The (110) surface of VW3 (Fm-3m) (8.8 Å film) was studied in GGA-PBEsol (remark: doubtful), where its N(E) within ~0.2 eV of E_F equals 0.710 states/eV per atom.
Within WC, Mn2Pd6Ag (C2/m) (remark: not the ground state) is found to have a N(E) within ~0.2 eV of E_F of 0.577 states/eV per atom, a spin polarisation near the Fermi level of -3.56 % and a highest spin moment of any atom of 4.004 μB.
Cr2Al3 (001) (P4132) (12.9 Å slab) was studied in r²SCAN (remark: doubtful), where its N(E) within ~0.2 eV of E_F equals 0.453 states/eV per atom, its spin polarisation near the Fermi level equals -1.53 % and its highest spin moment of any atom equals 3.385 μB.
Within r2SCAN+D3(BJ)-ATM, the (001) surface of TiV2Si6 (C222) (19.1 Å film) is found to have a N(E) within ~0.2 eV of E_F of 0.486 states/eV per atom.
Within r²SCAN, MnFeB3 (001) (Cmcm) (10.3 Å slab) is found to have a N(E) within ~0.2 eV of E_F of 0.341 states/eV per atom, a spin polarisation near the Fermi level of -27.42 % and a highest spin moment of any atom of 2.965 μB.
Within HISS, NiCu2Al2 (010) (Cm) (7.1 Å slab) (remark: doubtful) is found to have a N(E) within ~0.2 eV of E_F of 0.231 states/eV per atom.
Within HISS, the (110) surface of HfPdCu (I4mm) (7.1 Å film) is found to have a N(E) within ~0.2 eV of E_F of 0.510 states/eV per atom.
The (11-20) surface of BaMgAgGa (R3m) (9.4 Å film) was studied in LDA, where its N(E) within ~0.2 eV of E_F equals 0.448 states/eV per atom.